DFT results

Crystal  Space group  Functional  Result
C12H17FN2O3  P-1  r2SCAN+rVV10  bulk over shear modulus 2.35; longitudinal sound speed 3.75 km/s; transverse sound speed 1.95 km/s; mean sound speed 2.19 km/s; Debye temperature 320 K; minimum lattice thermal conductivity 1.0 W/(m K)
orthorhombic Pt-Cu-Ga compound Pt2Cu3Ga8  Cmmm  r2SCAN  width of hyperbolic range 0.00 eV; mean interband ε2 from 800 to 2500 nm 43
hexagonal Zr3IrPdAuZn3  P-6  r2SCAN  bulk modulus 144 GPa
tetragonal SrLa(AsO4)2  I-4  HSE06  calculated band gap 0.00 eV
triclinic CaFeV(P2O7)2  P1  r2SCAN+U  effective density of valence states at 300 K 5.9e+20 per cm³; distance to the next valence band of its spin 0.21 eV; distance to the valence top of the other spin 1.73 eV
trigonal MnPdTeO6  P-31c  r2SCAN+U  sizes of spin moments (with spin-orbit coupling, Mn) 4.26 μB
cubic strontium platinum phosphide (SrPt6P2)  Pa-3  r2SCAN  shear modulus 52.6 GPa; Young's modulus 144 GPa; Poisson ratio 0.37; density 14.2 g/cm³; hydrostatic bulk modulus 183 GPa; universal anisotropy index 0.00
rhombohedral zirconium indium nitride (Zr3InN)  R-3c  r2SCAN  electrons per atom (filled shells, N 2p) 4.1; band centre from the Fermi level (filled shells, N 2p) -5.17 eV
orthorhombic Pd-Ga-Bi compound Pd2GaBi  Pmmn  r2SCAN  states at the Fermi level 0.38 per eV per atom
monoclinic manganese fluoride (MnF3)  P2_1/c  HSE06  calculated band gap 2.65 eV
monoclinic Sc-Ni-Ru compound Sc8Ni2Ru  C2/m  r2SCAN  field gradient Vzz (Ni) -2.87 ×10²¹ V/m²; field gradient's asymmetry (Ni) 0.92; quadrupole coupling size (Ni) 11.2 MHz; highest NQR line (Ni) 6.37 MHz; field gradient Vzz (Ru) 4.83 ×10²¹ V/m²; field gradient's asymmetry (Ru) 0.27
orthorhombic Mg-Ti-Cu compound Mg14TiCu  Amm2  r2SCAN  net magnetic moment 0.00 μB per atom
K3Ag2FeCl9  C2/m  r2SCAN+U+rVV10  magnetisation 0.12 T; spin polarisation at Fermi level 95 %
trigonal SrSn(PO4)2  P-3  r2SCAN  mean Bader charge (Sr) 1.73 e; mean Bader charge (Sn) 2.74 e; mean Bader charge (P) 3.88 e; mean Bader charge (O) -1.53 e
monoclinic sodium calcium yttrium chloride (NaCa2YCl8)  P2/m  r2SCAN+rVV10  electron mass (at 18° from [10−1]) 2.1 m_e; electron mass (along b) 3.7 m_e; electron mass (at 21° from [101]) 5.5 m_e
tetragonal Ni-Cu-In compound NiCuIn4  I4/mcm  r2SCAN  states at the Fermi level 0.36 per eV per atom